Calculated properties

[binary-encounter-Bethe (BEB) theory on G0W0 levels//ωB97X-D3(BJ)] gaseous CuCl(NMe3), name: chloro(trimethylamine)copper (remark: not checked against measurements): total electron-impact ionization cross section at 10 eV = 0.280 Å², total electron-impact ionization cross section at 12 eV = 1.05 Å², total electron-impact ionization cross section at 15 eV = 2.49 Å², total electron-impact ionization cross section at 20 eV = 5.78 Å², total electron-impact ionization cross section at 30 eV = 11.1 Å², total electron-impact ionization cross section at 50 eV = 16.1 Å²
[binary-encounter-Bethe (BEB) theory on G0W0 levels//ωB97X-D3(BJ)] gaseous iPr-fmd, name: the neutral radical of the N,N'-diisopropylformamidinato ligand (remark: not checked against measurements): total electron-impact ionization cross section at 10 eV = 0.0567 Å², total electron-impact ionization cross section at 12 eV = 0.612 Å², total electron-impact ionization cross section at 15 eV = 2.75 Å², total electron-impact ionization cross section at 20 eV = 7.99 Å², total electron-impact ionization cross section at 30 eV = 15.8 Å², total electron-impact ionization cross section at 50 eV = 22.4 Å²